Computed values

According to r2SCAN+rVV10, the (100) surface plane of Cu4Au2Pt3 (space group C2/m) (thickness t = 8.0 Å) has a density of states N(E) averaged over approximately E_F ± 0.2 eV of 0.525 states/eV per atom. At the r2SCAN-L level, the (010) surface plane of SnGaAu3 (space group P21/m) (thickness t = 8.4 Å) shows a density of states N(E) averaged over approximately E_F ± 0.2 eV of 0.362 states/eV per atom. According to DFT (LDA), the (001) surface plane of AgV4Te8 (space group F-43m) (thickness t = 10.9 Å) has a density of states N(E) averaged over approximately E_F ± 0.2 eV of 0.665 states/eV per atom, a spin polarization near the Fermi level of 50.97 % and a largest local spin magnetic moment μ_spin of 1.585 μ_B. At the DFT-PBEsol level, the (11-20) surface of GaAl5 (space group P-6m2) (7.1 Å film) (remark: doubtful) shows a density of states N(E) averaged over approximately E_F ± 0.2 eV of 0.569 states/eV per atom.